Computed values

SiMnSe$_4$ (#12) | DFT-r2SCAN | density of states within about 0.2 eV of the Fermi level: 0.125 states/eV per atom | spin polarisation near the Fermi level: 22.62 % | largest spin moment on one atom: 3.255 μB